With PBEsol, we obtain for a (001)-oriented surface of HfFe4Ge6 (I-42m) (13.0-Å-thick slab) an electron work function of 5.05 eV.

Calculations on a (100)-oriented surface of Ni4CuSn (C2/m) (11.5-Å-thick slab) with BEEF-vdW yield an electron work function of 4.66 eV.

Calculations on a (110)-oriented surface of Rh2CoAl3 (P4/mmm) (8.3-Å-thick slab) with r2SCAN (remark: doubtful) yield an electron work function of 4.85 eV.

With r2SCAN, we obtain for a (110)-oriented surface of Fe3Co2Ni (P4mm) (5.2-Å-thick slab) an electron work function of 4.62 eV.

With r²SCAN+SOC, we obtain for a (11-20)-oriented surface of V4AuSiC2 (P-6m2) (7.3-Å-thick slab) an electron work function of 4.16 eV.

With HSE06, we obtain for a (101)-oriented surface of CoPt (I41/amd) (10.0-Å-thick slab) (remark: doubtful) an electron work function of 4.50 eV.

With LDA, we obtain for a (001)-oriented surface of PtS2 (Fd-3m) (5.0-Å-thick slab) an electron work function of 5.87 eV.

With r2SCAN, we obtain for a (110)-oriented surface of Hf2Au3 (P4/nmm) (9.9-Å-thick slab) an electron work function of 4.47 eV.

Calculations on a (100) film of Hf3Si (about 11 Å thick) with PBEsol yield an electron work function of 3.74 eV.

With r2SCAN, we obtain for a (110)-oriented surface of W3Mo2Ni (Amm2) (7.8-Å-thick slab) an electron work function of 4.26 eV.

With PBEsol, we obtain for a (110)-oriented surface of Sc6Se5 (C2/m) (10.8-Å-thick slab) an electron work function of 3.00 eV.

Calculations on a (101)-cut slab of Ti3RuZn2 (t_film ≈ 9 Å, surface ∥ parent {310}_cubic, outermost Ti → Hf) with WC yield an electron work function of 3.35 eV.